DFT results

Crystal, System, Functional, Remark, Adiabatic electron affinity (AEA) for forming the rearranged anion [eV], Vertical electron detachment energy of the rearranged anion [eV]
gaseous Fe(O2CH)2, name: bis(formato)iron, B2GP-PLYP-D3(BJ)//ωB97X-D3(BJ), not checked against measurements; spin-contaminated, 1.04, 2.05